Calculated properties

According to r2SCAN-D4//ωB97X-D3(BJ), the gas-phase dissociative ionization e⁻ + SeH(NEt2) → SeH + NEt2⁺ (rearranged) + 2 e⁻ (remark: not checked against measurements) has a thermodynamic threshold (T = 0 K) of 7.05 eV.
At the B2GP-PLYP-D3(BJ)//ωB97X-D3(BJ) level, the gas-phase dissociative ionization e⁻ + MnCp(CO)2(OH2) → MnCp(CO)2⁺ + H2O + 2 e⁻ (remark: not checked against measurements; a ground state's spin is unsure) shows a thermodynamic threshold (T = 0 K) of 8.21 eV.
According to r2SCAN-D4//ωB97X-D3(BJ), the gas-phase dissociative ionization e⁻ + SeMe(OSiMe3) → Se(OSiMe3) + CH3⁺ + 2 e⁻ (remark: not checked against measurements) has a thermodynamic threshold (T = 0 K) of 12.53 eV.
According to PBE0-D3(BJ)//ωB97X-D3(BJ), the gas-phase ion-pair formation e⁻ + Ni(OH)(dmamp) → Ni(OH)⁻ + dmamp⁺ (rearranged) + e⁻ (dmamp: 1-dimethylamino-2-methyl-2-propoxo) (remark: not checked against measurements; a ground state's spin is unsure) has a thermodynamic threshold (T = 0 K) of 8.09 eV.
According to CCSD(T)//ωB97X-D3(BJ), the gas-phase ion-pair formation e⁻ + InMe2(NEtMe) → InMe(NEtMe)⁺ + CH3⁻ + e⁻ (remark: not checked against measurements) has a thermodynamic threshold (T = 0 K) of 8.60 eV.
According to r2SCAN-D4//ωB97X-D3(BJ), the gas-phase ion-pair formation e⁻ + ScCl2(OSiMe3) → ScCl2⁺ + OSiMe3⁻ + e⁻ (remark: not checked against measurements) has a thermodynamic threshold (T = 0 K) of 9.92 eV.
At the ωB97M-V//ωB97X-D3(BJ) level, the gas-phase dissociative ionization e⁻ + CrO2(OH)(OiPr) → CrO2(OiPr) + OH⁺ + 2 e⁻ (remark: not checked against measurements; the double hybrid and the other functionals disagree) shows a thermodynamic threshold (T = 0 K) of 16.20 eV.
At the B2GP-PLYP-D3(BJ)//ωB97X-D3(BJ) level, the gas-phase dissociative electron attachment e⁻ + PMe2(SiMe3) → PMe(SiMe3) + CH3⁻ (remark: not checked against measurements) shows a thermodynamic threshold (T = 0 K) of 3.01 eV.
According to CCSD(T)//ωB97X-D3(BJ), the gas-phase dissociative ionization e⁻ + SnCl2(NMe3) → SnCl2 + NMe3⁺ + 2 e⁻ (remark: not checked against measurements) has a thermodynamic threshold (T = 0 K) of 9.04 eV.
According to B2GP-PLYP-D3(BJ)//ωB97X-D3(BJ), the gas-phase dissociative ionization e⁻ + BMe2(SiMe3) → BMe2⁺ + SiMe3 + 2 e⁻ (remark: not checked against measurements) has a thermodynamic threshold (T = 0 K) of 9.56 eV.
At the B2GP-PLYP-D3(BJ)//ωB97X-D3(BJ) level, the gas-phase dissociative electron attachment e⁻ + SeMe(NHtBu) → Se(NHtBu)⁻ + CH3 (remark: not checked against measurements) shows a thermodynamic threshold (T = 0 K) of 0.86 eV.
At the B2GP-PLYP-D3(BJ)//ωB97X-D3(BJ) level, the gas-phase dissociative ionization e⁻ + Te(OH)(OtBu) → Te(OtBu) + OH⁺ + 2 e⁻ (remark: not checked against measurements) shows a thermodynamic threshold (T = 0 K) of 15.75 eV.
At the PBE0-D3(BJ)//ωB97X-D3(BJ) level, the gas-phase dissociative electron attachment e⁻ + SbMe2(NEtMe) → SbMe2⁻ + NEtMe (remark: not checked against measurements) shows a thermodynamic threshold (T = 0 K) of 1.31 eV.
At the CCSD(T)//ωB97X-D3(BJ) level, the gas-phase dissociative ionization e⁻ + MgCl(SMe) → MgCl + SMe⁺ (rearranged) + 2 e⁻ (remark: not checked against measurements) shows a thermodynamic threshold (T = 0 K) of 11.08 eV.
At the CCSD(T)//ωB97X-D3(BJ) level, the gas-phase dissociative electron attachment e⁻ + Mg(OEt)2 → Mg(OEt) + OEt⁻ (remark: not checked against measurements) shows a thermodynamic threshold (T = 0 K) of 2.50 eV.
According to ωB97M-V//ωB97X-D3(BJ), the gas-phase dissociative ionization e⁻ + Pt(C2Me2)(CO)2 → Pt(CO)2⁺ + MeC≡CMe + 2 e⁻ (C2Me2: 2-butyne) (remark: not checked against measurements; far from the other functionals) has a thermodynamic threshold (T = 0 K) of 9.94 eV.
At the ωB97M-V//ωB97X-D3(BJ) level, the gas-phase dissociative electron attachment e⁻ + SeH(NHtBu) → SeH + NHtBu⁻ (remark: not checked against measurements) shows a thermodynamic threshold (T = 0 K) of 1.47 eV.
According to CCSD(T)//ωB97X-D3(BJ), the gas-phase dissociative ionization e⁻ + NbF4(NHMe) → NbF3(NHMe)⁺ + F + 2 e⁻ (remark: not checked against measurements) has a thermodynamic threshold (T = 0 K) of 12.55 eV.
At the r2SCAN-D4//ωB97X-D3(BJ) level, the gas-phase dissociative electron attachment e⁻ + BMe2Ph → BMePh + CH3⁻ (remark: not checked against measurements) shows a thermodynamic threshold (T = 0 K) of 4.20 eV.
According to PBE0-D3(BJ)//ωB97X-D3(BJ), the gas-phase ion-pair formation e⁻ + La(iPr-fmd)3 → La(iPr-fmd)2⁺ + iPr-fmd⁻ + e⁻ (iPr-fmd: N,N'-diisopropylformamidinato) (remark: not checked against measurements) has a thermodynamic threshold (T = 0 K) of 6.98 eV.
At the ωB97M-V//ωB97X-D3(BJ) level, the gas-phase ion-pair formation e⁻ + Mo(NMe2) → Mo⁻ + NMe2⁺ (rearranged) + e⁻ (remark: not checked against measurements) shows a thermodynamic threshold (T = 0 K) of 7.32 eV.
According to r2SCAN-D4//ωB97X-D3(BJ), the gas-phase dissociative ionization e⁻ + V(vinyl)4 → V(vinyl)3 + C2H3⁺ + 2 e⁻ (remark: not checked against measurements) has a thermodynamic threshold (T = 0 K) of 10.97 eV.
At the CCSD(T)//ωB97X-D3(BJ) level, the gas-phase dissociative ionization e⁻ + HfCl3(OEt) → HfCl3 + OEt⁺ (rearranged) + 2 e⁻ (remark: not checked against measurements) shows a thermodynamic threshold (T = 0 K) of 11.78 eV.
At the r2SCAN-D4//ωB97X-D3(BJ) level, e⁻ + MoF₅(hmds) → MoF₅⁻ + hmds (gas-phase DEA) (hmds: bis(trimethylsilyl)amido) (remark: not checked against measurements) shows a thermodynamic threshold (T = 0 K) of -0.21 eV.